DFT results

Crystal  Symmetry  System  Theory  Remark  Result
half-monolayer (2×1) phase of O in triply coordinated sites on Mo(110)  -  C atom (bonded to F and 2 C; one of 2 alike) of intact adsorbed hexafluorobutadiene, θ = 0.89 nm⁻²  PBEsol ΔSCF on r2SCAN+rVV10 geometries  its lab check passed, but had no case like this; a bond of the surface opens  BE(C 1s) relative to the Fermi edge with single-line experimental calibration 286.28 eV
clean (100) surface of tungsten  -  one impact of a neutral 8 eV He atom, incident along the normal, on a line that passes 0.90 Å from W at the top and 1.31 Å from W 1.5 Å below the top, slab at 0 K, at the moment of the greatest force on the projectile  r²SCAN  not checked against measurements; one trajectory, not a mean  potential energy change ΔE_pot from the resting slab and far-off projectile 5.79 eV
gas-phase electron-impact dissociative ionization e + GeBr₃I → GeBr₃⁺ + I + 2e  -  -  ωB97M-V//ωB97X-D3(BJ)  not checked against measurements  E_th (thermochemical, 0 K) 10.44 eV
dissociative (e,2e) reaction of gas-phase SiFCl₂I leading to neutral SiCl₂I and the F⁺ ion  -  -  B2GP-PLYP-D3(BJ)//ωB97X-D3(BJ)  not checked against measurements  E_th (thermochemical, 0 K) 23.73 eV
gaseous SiI(NMe2)  -  name: (dimethylamido)iodosilicon  binary-encounter-Bethe (BEB) theory on Hartree-Fock orbitals with an ωB97M-V threshold  not checked against measurements  maximum total electron-impact ionization cross section 16.1 Å²; electron energy at the ionization cross section maximum 63 eV
cubic copper  Fm3̄m, No. 225  Pᵢ diffusion, exposed to P2 at 1 bar, extrapolated from infinite dilution, ignoring compound formation  PBEsol + harmonic transition-state theory on rescaled r2SCAN geometries and vibrations  not checked against measurements  log10 permeability in atoms/(m·s) at 100 °C -7.8; log10 permeability in atoms/(m·s) at 400 °C 3.8; log10 permeability in atoms/(m·s) at 800 °C 9.2
a-InGaZnO (In:Ga:Zn = 3:2:1)  -  O atom (bonded to 2 In and 2 Ga; 3.69 Å from the defect) at an O vacancy holding one H (charge +1; as H on metal; the missing O was bonded to 3 In and 1 Ga; nearest metals In at 1.9 Å, In at 2.2 Å, In at 2.6 Å, Ga at 2.7 Å and In at 3.8 Å)  LAK on r2SCAN geometries  such values missed their lab check; a learned potential made the glass  ¹⁷O C_Q 2.23 MHz
wurtzite polymorph of AlN  -  (0001) film, biaxial in-plane strain of -3%  r²SCAN  the same calculation in r2SCAN+rVV10 missed its lab check  ε_∞ perpendicular to c 4.11; ε_∞ parallel to c 4.37
3C-silicon carbide  F4̄3m, No. 216  Zn incorporated on the C sublattice, net charge +4, off-centre Zn in the optimised geometry, akin to an interstitial with an adjacent vacancy, scattering by mobile carriers omitted  HSE06 (partly with r2SCAN force constants) + T-matrix and Boltzmann transport  the same calculation in r2SCAN missed its lab check on dopants that give free carriers; the defect's scattering is probably a little low; may not be converged in the phonon mesh; rough, as it's largely extrapolated to long waves; from a small supercell, whose images affect the defect strongly  κ_ph (T = 300 K, n_def = 1 × 10²¹ cm⁻³) 60.3 W/m-K
Si(111), with one H on each top Si atom  -  etch step (*Si)GeHCl2 + H2O(g) → *SiH + GeHCl2(OH)(g) (H2O breaking the last Ge-Si back bond), 1.15 nm² cell  transition-state theory on rev-vdW-DF2//r2SCAN+rVV10  r2SCAN+rVV10 missed its lab check on barriers  log10(r/s⁻¹) for barrier crossing per vacant site from the gas at 1 Torr and 25 °C -26.4; log10(r/s⁻¹) for barrier crossing per vacant site from the gas at 1 Torr and 250 °C -14.1; log10(r/s⁻¹) for barrier crossing per vacant site from the gas at 1 Torr and 600 °C -7.5; log₁₀ of the surface reaction rate constant k (s⁻¹) from the adsorbed state at 25 °C -21.0; log₁₀ of the surface reaction rate constant k (s⁻¹) from the adsorbed state at 250 °C -7.5
monoclinic ZrO2  P21/c  Rh on Zr's site  HSE06  -  zero-phonon line for electron capture in charge state 0 3.46 eV; lattice reorganization energy λ (e⁻ capture, initial q = 0) 0.80 eV; average phonon energy for electron capture in charge state 0 75 meV; lower-bound Huang-Rhys factor for capture of an electron by the defect with charge 0 10.6; classical ΔE_b for nonradiative electron capture at charge 0 2.21 eV; peak photon energy emitted if electron capture by the 0 charge state is radiative 2.66 eV
the reaction Ir(MeCp)(chd)(g) → Ir(s) + chd(g) + cyclo[C(CH2)CHCHCHCH](g) + 1/2 H2(g)  -  chd: 1,3-cyclohexadiene  r2SCAN+rVV10//rev-vdW-DF2  this method missed its lab check, putting depositions too far uphill  reaction energy from total electronic energies 1.04 eV; free energy change of the reaction at 200 °C, 1 bar of each gas -0.31 eV; free energy change of the reaction at 300 °C, 1 bar of each gas -0.55 eV; free energy change of the reaction at 400 °C, 1 bar of each gas -0.80 eV